- NiCp2 adsorbed on Ni/Si-terminated NiSi(111): rev-vdW-DF2 change in zero-point vibrational energy (ZPVE) upon adsorption 0.05 eV, total net Bader charge summed over the adsorbate atoms -0.96 e, Δφ on adsorption at 1.54 nm² per adsorbate -0.48 eV, wavenumber of the stiffest harmonic adsorbate mode 3158 1/cm
- AlH(CH3)2 on Al/Ni-terminated NiAl(110): rev-vdW-DF2 change in zero-point vibrational energy (ZPVE) upon adsorption 0.03 eV, total net Bader charge summed over the adsorbate atoms 0.18 e, Δφ on adsorption at 0.94 nm² per adsorbate -0.11 eV, wavenumber of the stiffest harmonic adsorbate mode 2990 1/cm
- SiF4 adsorbed on Si-terminated TaSi2(10-12): rev-vdW-DF2 change in zero-point vibrational energy (ZPVE) upon adsorption 0.02 eV, total net Bader charge summed over the adsorbate atoms -0.06 e, Δφ on adsorption at 1.53 nm² per adsorbate -0.02 eV, wavenumber of the stiffest harmonic adsorbate mode 983 1/cm
- AlCpI2 adsorbed on Al-terminated θ-CuAl2(001): rev-vdW-DF2 (remark: an adsorbate has partly split) change in zero-point vibrational energy (ZPVE) upon adsorption -0.02 eV, total net Bader charge summed over the adsorbate atoms -1.22 e, Δφ on adsorption at 1.46 nm² per adsorbate 0.07 eV, wavenumber of the stiffest harmonic adsorbate mode 3155 1/cm
- CH3CH2OH on Cu(111): rev-vdW-DF2 change in zero-point vibrational energy (ZPVE) upon adsorption 0.02 eV, total net Bader charge summed over the adsorbate atoms -0.01 e, Δφ on adsorption at 0.9 nm² per adsorbate -0.81 eV, wavenumber of the stiffest harmonic adsorbate mode 3571 1/cm
- PF3 on Co(0001): rev-vdW-DF2 change in zero-point vibrational energy (ZPVE) upon adsorption 0.05 eV, total net Bader charge summed over the adsorbate atoms -0.12 e, Δφ on adsorption at 0.85 nm² per adsorbate 0.20 eV, wavenumber of the stiffest harmonic adsorbate mode 799 1/cm
- CH3 on Ru(10-11): rev-vdW-DF2 change in zero-point vibrational energy (ZPVE) upon adsorption 0.08 eV, total net Bader charge summed over the adsorbate atoms -0.29 e, Δφ on adsorption at 0.93 nm² per adsorbate -0.40 eV, wavenumber of the stiffest harmonic adsorbate mode 2820 1/cm
- SiHCl3 on Rh(111): rev-vdW-DF2 (remark: some starts fell apart, so it may be short-lived) change in zero-point vibrational energy (ZPVE) upon adsorption 0.01 eV, total net Bader charge summed over the adsorbate atoms 0.02 e, Δφ on adsorption at 1.01 nm² per adsorbate -0.95 eV, wavenumber of the stiffest harmonic adsorbate mode 2229 1/cm